{"compound": "C2INO", "space_group": "P-1", "system": "at 8 GPa", "method": "LDA", "remark": "doubtful: it relaxed to a cell whose proportions differ from the given one's by over 8%; without LO-TO splitting", "ω_max(Γ) [cm-1]": 2209}